Computed values

Formula & Symmetry & Functional & Result & measured \\
\hline
monoclinic CsTlHgSe₂ & P2/c & r²SCAN+rVV10 & formation energy -0.69 eV/atom & - \\
orthorhombic TeSe & P2₁2₁2₁ & HSE06 & computed least direct gap 1.52 eV; computed band gap with spin-orbit coupling 1.20 eV; computed least direct gap with spin-orbit coupling 1.45 eV & Se0.5Te0.5 (alloy, P3121): optical gap = 0.75 eV (approximate, nominal composition, optical absorption) \\
MgCoGe2O6 & P-1 & r²SCAN+U & elastic constant (C45) 2.5 GPa; elastic constant (C46) 4.1 GPa; elastic constant (C56) -4.4 GPa & - \\
Cs2RbVCl6 & Fm-3m & r²SCAN+U+rVV10 & electron effective mass 21.00 m_e & - \\
tetragonal BaCo₄Sb₂O₁₂ & I4/m & r²SCAN+U & mean Bader charge (Ba) 1.69 e; mean Bader charge (Co) 1.54 e; mean Bader charge (Sb) 3.04 e; mean Bader charge (O) -1.16 e & - \\
ScVSn & P4/nmm & r2SCAN & field gradient Vzz (Sc) -1.15 ×10²¹ V/m²; field gradient's asymmetry (Sc) 0.00; quadrupole coupling size (Sc) 6.13 MHz; highest NQR line (Sc) 1.31 MHz; field gradient Vzz (V) -1.03 ×10²¹ V/m²; field gradient's asymmetry (V) 0.00 & - \\
tetragonal Tl₈Bi & I4/mmm & r2SCAN & interband ε2 (0.5 eV) 116; interband ε2 (0.75 eV) 63; interband ε2 (1 eV) 48; interband ε2 (1.25 eV) 35; interband ε2 (1.5 eV) 27; interband ε2 (2 eV) 19 & - \\
Sr3MoO6 & C2/m & r2SCAN & hole mass (at 8° from the normal to the ab plane) 2.4 m_e; hole mass (at 8° from a) 2.9 m_e; hole mass (along b) 3.8 m_e & - \\
Sr2PdPtIn4 & Amm2 & r2SCAN & width of hyperbolic range 0.00 eV; mean interband ε2 from 800 to 2500 nm 29 & - \\
monoclinic CaZnP₂O₇ & P2₁/c & r2SCAN & bulk over shear modulus 1.87; longitudinal sound speed 6.07 km/s; transverse sound speed 3.39 km/s; mean sound speed 3.78 km/s; Debye temperature 492 K; minimum lattice thermal conductivity 1.4 W/(m K) & - \\
monoclinic Sn₂WF₈ & C2/m & r²SCAN+U+rVV10 & electrons per atom (filled shells, F 2p) 5.6; band centre from the valence band top (filled shells, F 2p) -5.07 eV & - \\
Cs4LiNp3O12 & Immm & HSE06 & computed least direct gap 2.86 eV & - \\
tetragonal Ca₂Ir₄Ge₃As & P4̄m2 & r2SCAN & electrons per atom (filled shells, Ir 5d) 8.2; band centre from the Fermi level (filled shells, Ir 5d) -3.10 eV; electrons per atom (filled shells, Ge 4s) 1.5; band centre from the Fermi level (filled shells, Ge 4s) -9.59 eV; electrons per atom (filled shells, Ge 4p) 3.0; band centre from the Fermi level (filled shells, Ge 4p) -4.14 eV & - \\
Mo2Ga & I4/mmm & r2SCAN & states at the Fermi level per eV per atom of its element (Mo 4d) 1.17; states at the Fermi level per eV per atom of its element (Ga 4s) 0.018; states at the Fermi level per eV per atom of its element (Ga 4p) 0.082 & - \\
SrRuSn4 & I4/mcm & r2SCAN & states at Fermi level with spin-orbit coupling 0.33 per eV per atom & - \\
rhombohedral Mn₂RuN & R3m & r2SCAN & plasma frequency 3.35 eV; rms Fermi velocity 2.91 ×10⁵ m/s; resistivity times mean free path 13.8 ×10⁻¹⁶ Ω m²; lowest plasma frequency 2.93 eV; highest plasma frequency 3.54 eV; resistivity times mean free path along best axis 12.8 ×10⁻¹⁶ Ω m² & - \\
rhombohedral Nb₃Fe₈Ga & R3m & r2SCAN & electrons per atom (filled shells, Ga 4p) 2.7; band centre from the Fermi level (filled shells, Ga 4p) -3.67 eV & - \\
TbOs2Si2 & I4/mmm & r2SCAN & mean interband ε2 from 800 to 2500 nm 24 & - \\
monoclinic CuInZrSe₃ & P2₁/m & HSE06 & computed band gap 0.81 eV & - \\
C4H16B10 & C2/c & HSE06 & computed band gap 7.10 eV & - \\
Ba4Ga2Al3 & C2/m & r2SCAN & bulk modulus 23 GPa & - \\
Ba2ZnNbO6 & Fm-3m & r2SCAN & volume 13.6 Å³/atom & - \\
Th2FeB10 & Pbam & r2SCAN & absorption of a small sphere in water (400 to 700 nm) 12 μm²/μm³; absorption of a small sphere in water (700 to 1350 nm) 8.7 μm²/μm³ & - \\
Sc3RhN & Cmcm & r2SCAN & width of hyperbolic range 0.00 eV; mean interband ε2 from 800 to 2500 nm 34 & - \\